DFT results

[rev-vdW-DF2] OH-terminated amorphous SiO₂ (4.1 OH nm⁻²), band of the bend of OH bonded to Si (the higher in wavenumber of 2 such; one mode per cell) at the reacting site after the step O-H* + SiMe3(OEt) → O-SiMe2(OEt)* + CH4, 1.5 nm² supercell (remark: such values missed their lab check in r2SCAN+rVV10; one small patch, and a learned potential made the glass; the product may have lower forms): harmonic frequency ω = 1207 cm^-1
[PBEsol at r2SCAN's lattice] 4H-silicon carbide, defect pair of Sc incorporated on the Si sublattice and a C-on-Si antisite defect, 4H polytype, charge -1, C1 symmetry, local vibrational mode: the 2nd highest of 5, mostly of atoms other than the defect's C, in a phonon gap (remark: its lab check passed, but had no case like this): ω_harm (96-site cell, 1 k-point) = 697 cm^-1
[rev-vdW-DF2] bare Mo(110), band of the C-H stretch of CH bonded to two C and two Mo (the higher in wavenumber of 2 such; one mode per cell) at the reacting site after the step C5H5* → C5H4* + H* (earlier: Cp is adsorbed alone), 1.1 nm² cell (remark: such values missed their lab check in r2SCAN+rVV10; the product may have lower forms): harmonic frequency ω = 2807 cm^-1
[rev-vdW-DF2] β-Si₃N₄(101̄0) with 4.5 NH₂/nm² and 4.5 NH/nm², band of the Si-N stretch of NH2 bonded to Hf and Si (mixed with the rock of NH2 bonded to Hf and Si; one mode per cell) at the reacting site after the step N-H* + HfCl4 → N-HfCl3* + HCl, 1.3 nm² supercell (remark: such values missed their lab check in r2SCAN+rVV10; the product may have lower forms): harmonic frequency ω = 699 cm^-1
[rev-vdW-DF2] Ru(0001), with a quarter layer of O in hcp hollows (2×2), band of the antisymmetric N-C stretch of CH3 bonded to N (mixed with the rock of CH3 bonded to N; the lower in wavenumber of 2 such; one mode per cell) at the reacting site after the step Hf(NMe2)4 → Hf(NMe2)3* + NMe2*, 1.0 nm² cell (remark: such values missed their lab check in r2SCAN+rVV10; the product may have lower forms): harmonic frequency ω = 1003 cm^-1
[r2SCAN+rVV10] clean Si(001)-2×1, gain peak (mostly the As-H stretch of AsH2 bonded to Si) in the infrared difference spectrum (after less before, reacting groups only, field normal to the surface, 20 cm-1 line width) of the step AsH3(g) → AsH2* + H* (at the two atoms of one dimer (bare Si and bare Sn)), 2.4 nm² cell (remark: the product may have lower forms): harmonic frequency ω = 2148 cm^-1
[PBEsol at r2SCAN's lattice] zinc-blende aluminum arsenide, defect pair of a H interstitial defect and C incorporated on the As sublattice, charge 0, C3v symmetry, local vibrational mode: the highest of 9, mainly a stretch of C-H: ω_harm (64-site cell, 1 k-point) = 2708 cm^-1
[RPBE at r2SCAN's lattice] zinc-blende ZnSe (F4̄3m, no. 216), defect pair of the Se vacancy and N incorporated on the Se sublattice, charge -1, Cs symmetry, local vibrational mode: the highest of 4, mainly a stretch of Zn-N (remark: the structure may be metastable in r2SCAN): ω_harm (64-site cell, 1 k-point) = 580 cm^-1
[r2SCAN+rVV10] adsorbate-free Al(111), band of the bend of CH bonded to two C and Ru (mixed with the C-C stretch of CH bonded to two C and Ru; the 4th highest in wavenumber of 6 such; 2 modes per cell) at the reacting site after the step RuCp2 → Ru(C5H5)* + C5H5*, 1.1 nm² supercell (remark: such values missed their lab check in r2SCAN+rVV10; the product may have lower forms): intensity-weighted mean harmonic frequency = 1011 cm^-1, harmonic vibrational frequency upon H-to-D isotopic substitution = 775 cm^-1
[DFT-r2SCAN] bixbyite indium oxide (Ia3̄, no. 206), F interstitial defect, charge 0, C1 symmetry, local vibrational mode: the highest of 2, mostly of atoms other than the defect's F (remark: its lab check passed, but had no case like this): harmonic frequency ω = 671 cm^-1, harmonic frequency ω with an O atom 2.47 Å away from the defect's F labeled as ¹⁸O instead of ¹⁶O = 650 cm^-1
[DFT-r2SCAN] zinc-blende GaP (F-43m), interstitial P, charge -1, C2 symmetry, further mode above the host's phonon bands: the highest of 2, largest on a P with 4 Ga as neighbours: harmonic frequency ω = 420 cm^-1
[DFT-r2SCAN] zinc-blende GaAs (F-43m), Be on Ga's site next to Se on As's site, charge 0, C3v symmetry, local vibrational mode: the highest of 2, 2-fold degenerate: harmonic frequency ω = 487 cm^-1, ω_harm (64-site cell, 1 k-point) = 487 cm^-1
[r2SCAN+rVV10] Ir(111), with a quarter layer of O in fcc hollows (2×2), band of the C-C stretch of CH bonded to two C and Ir (mixed with the bend of CH bonded to two C and Ir; the lower in wavenumber of 2 such; one mode per cell) at the reacting site after the step RuCp2 → Ru(C5H5)* + C5H5*, 1.0 nm² cell (remark: such values missed their lab check in r2SCAN+rVV10; the product may have lower forms): harmonic frequency ω = 990 cm^-1
[RPBE at r2SCAN's lattice] hexagonal lanthanum oxide, defect pair of Si incorporated on the La sublattice and Al incorporated on the La sublattice, charge -1, C1 symmetry, local vibrational mode: the 3rd highest of 7, mainly a stretch of O-Si (remark: its lab check passed, but had no case like this; the structure may be metastable in r2SCAN): harmonic frequency ω = 656 cm^-1
[RPBE at r2SCAN's lattice] monoclinic zirconia (P2₁/c, no. 14), defect pair of a H interstitial defect and Ta incorporated on the Zr sublattice, charge -1, C1 symmetry, local vibrational mode: the 2nd highest of 3: harmonic frequency ω = 1233 cm^-1
[r2SCAN+rVV10] hydroxylated α-Al₂O₃(0001) surface with 15.3 bridging OH groups per nm², band of the O-H stretch of OH bonded to two Al (the higher in wavenumber of 2 such; 2 modes per cell) at the reacting site before the step O-H* + RuCp2 → O-Ru(C5H5)* + CpH, 1.4 nm² supercell (remark: such values missed their lab check in r2SCAN+rVV10): intensity-weighted mean harmonic frequency = 3865 cm^-1, anharmonic frequency (Morse estimate) = 3678 cm^-1, harmonic vibrational frequency upon H-to-D isotopic substitution = 2813 cm^-1
[PBEsol at r2SCAN's lattice] CaF2 (Fm-3m), interstitial H, charge +1, D2h symmetry, local vibrational mode: the highest of 3, an asymmetric F-H-F stretch (remark: rough, as the stretch pulls hard on its neighbours): harmonic frequency ω = 1823 cm^-1
[DFT-r2SCAN] zinc-blende InP (F-43m), O on P's site next to P on In's site, charge +3, C3v symmetry, further mode above the host's phonon bands: the 2nd highest of 3, largest on a P with 4 In as neighbours: harmonic frequency ω = 356 cm^-1
[HSE06 at r2SCAN's lattice] wurtzite GaN (P63mc), Fe on Ga's site next to Si on Ga's site, charge 0, C1 symmetry, local vibrational mode: the 3rd highest of 8, mainly a stretch of N-Si (remark: may lie within the host's longitudinal optical band): harmonic frequency ω = 772 cm^-1
[DFT-PBEsol] 2H-molybdenum disulfide (P6₃/mmc, no. 194), defect pair of the S vacancy and N incorporated on the S sublattice, 2H polytype, at the measured lattice, charge 0, Cs but nearly C3v symmetry, local vibrational mode: the 3rd highest of 3 (remark: may lie within the host's longitudinal optical band): harmonic frequency ω = 491 cm^-1
[DFT-PBEsol] 2H-tungsten diselenide (P6₃/mmc, no. 194), defect pair of a H interstitial defect and Nb incorporated on the W sublattice, 2H polytype, at the measured lattice, charge 0, C2v symmetry, local vibrational mode: the 2nd highest of 4: harmonic frequency ω = 1359 cm^-1
[r2SCAN+rVV10] OH-terminated amorphous InGaZnO₄ (6.9 OH nm⁻²), loss peak (mostly the O-H stretch of weakly hydrogen-bonded OH bonded to Ga and W) in the infrared difference spectrum (after less before, reacting groups only, field normal to the surface, 20 cm-1 line width) of the step O-WF5* + H2O → O-WF4(OH)* + HF (earlier: WF6 binds at O-H and loses F as HF), 1.2 nm² supercell (remark: such values missed their lab check in r2SCAN+rVV10; one small patch, and a learned potential made the glass; the product may have lower forms): harmonic frequency ω = 3644 cm^-1
[rev-vdW-DF2] hydroxylated monoclinic HfO₂(1̄11) slab carrying 2.3 bridging and 2.3 terminal OH groups per square nanometer, band of the O-H stretch of hydrogen-bonded OH bonded to two Hf (one mode per cell) at the reacting site before the step O-H* + InMe3 → O-InMe2* + CH4, 1.3 nm² supercell (remark: such values missed their lab check in r2SCAN+rVV10): harmonic frequency ω = 2949 cm^-1
[rev-vdW-DF2] adsorbate-free W(110), band of the antisymmetric deformation of CH3 bonded to C (4 modes per cell) at the reacting site after the step Ru(dmbd)(CO)3 → Ru(dmbd)(CO)2* + CO* (dmbd = 2,3-dimethylbutadiene), 1.1 nm² supercell (remark: such values missed their lab check in r2SCAN+rVV10; the product may have lower forms): intensity-weighted mean harmonic frequency = 1435 cm^-1